Simulation summary

r2SCAN+rVV10 gives the reaction Si-H + NH3 → Si-NH2 + H2 of one molecule with one Si-H bond in Si-rich a-SiN:H with 13 at.% H (Si52N56H16 model) (at one 1.48 Å bond picked as typical, with the attacked Si bonded to H at 1.48, N at 1.75, N at 1.77 and Si at 2.41 Å, and the leaving H to 1 Si, at the transition state) (remark: the glass is a bond-switching model) an imaginary wavenumber with the rest of the glass held still of 1313 cm-1, a distance from the attacked Si to the leaving H of 1.84 Å, a distance from the attacked Si to the molecule's N of 1.84 Å, a distance from the molecule's N to the transferred H of 1.25 Å and a distance from the leaving H to the transferred H of 1.08 Å.
r2SCAN+rVV10 predicts that the reaction Si-Si + H2 → Si-H + H-Si of one molecule with one Si-Si bond in amorphous Si44O66 cell representing SiOₓ at x = 1.5 (at one 2.36 Å bond picked for a low transition state, with the attacked Si bonded to 2 O and 2 Si, and the leaving Si to 2 O and 2 Si at angles of 97°, 115° and 117° to the bond, at the transition state) (remark: the glass is a bond-switching model; other bonds change too; the highest of 2 saddles) has an imaginary wavenumber with the rest of the glass held still of 833 cm-1, a distance from the attacked Si to the leaving Si of 2.73 Å, a distance from the attacked Si to the molecule's attacking H of 2.43 Å, a distance from the molecule's attacking H to the transferred H of 1.27 Å and a distance from the leaving Si to the transferred H of 1.68 Å.
r2SCAN+rVV10 gives the reaction Si-H + HBr → Si-Br + H2 of one molecule with one Si-H bond in hydrogenated a-SiCN containing 21 atom % H (Si46N32C26H28 supercell) (at one 1.49 Å bond picked for a low transition state, with the attacked Si bonded to 1 H and 3 C, and the leaving H to 1 Si, at the transition state) (remark: the glass is a bond-switching model) an imaginary wavenumber with the rest of the glass held still of 433 cm-1, a distance from the attacked Si to the leaving H of 1.80 Å, a distance from the attacked Si to the molecule's Br of 3.21 Å, a distance from the molecule's Br to the transferred H of 1.96 Å and a distance from the leaving H to the transferred H of 0.84 Å.
r2SCAN+rVV10 predicts that the reaction In-O + NH3 → In-NH2 + H-O of one molecule with one In-O bond in amorphous InGaZnO4 (at one 2.27 Å bond picked for a low product, with the attacked In bonded to 5 O, and the leaving O to 1 Ga, 2 Zn and 1 In at angles of 90°, 95° and 118° to the bond, at the transition state) (remark: a learned potential made the glass; other bonds change too; the attacked bond doesn't fully break) has an imaginary wavenumber with the rest of the glass held still of 1118 cm-1, a distance from the attacked In to the leaving O of 3.04 Å, a distance from the attacked In to the molecule's N of 2.12 Å, a distance from the molecule's N to the transferred H of 1.39 Å and a distance from the leaving O to the transferred H of 1.19 Å.
r2SCAN+rVV10 predicts that the reaction Ge-Se + HCl → Ge-Cl + H-Se of one molecule with one Ge-Se bond in a-GeSe (at one 2.41 Å bond picked for a low transition state, with the attacked Ge bonded to 1 Se and 3 Ge, and the leaving Se to 2 Ge at an angle of 113° to the bond, at the transition state) (remark: a learned potential made the glass; the attacked bond doesn't fully break) has an imaginary wavenumber with the rest of the glass held still of 193 cm-1, a distance from the attacked Ge to the leaving Se of 2.55 Å, a distance from the attacked Ge to the molecule's Cl of 2.69 Å, a distance from the molecule's Cl to the transferred H of 2.05 Å and a distance from the leaving Se to the transferred H of 1.53 Å.